Calculated properties

We ran DFT-PBEsol on AlB2-type USi₂ (+1% isotropic strain within the (10-10) plane) and found that its frequency of the lowest Γ-point optical mode (negative values denote imaginary frequencies) is 178.2 cm^-1.